Task: estimate the r²SCAN result for a MgEr/GaN(10-10) Schottky contact.
Answer: interfacial energy -1.03 J/m^2

Q: What does r²SCAN give for a ZrW2/AlGaN2(10-10) Schottky contact?
A: The interfacial energy is 1.04 J/m^2.

Q: What does r²SCAN give for a Ga/InGaAs2(110) Schottky contact?
A: The interfacial energy is 0.53 J/m^2.

Q: What does r²SCAN give for a TiIr/3C-SiC(110) Schottky contact?
A: The interfacial energy is 0.82 J/m^2.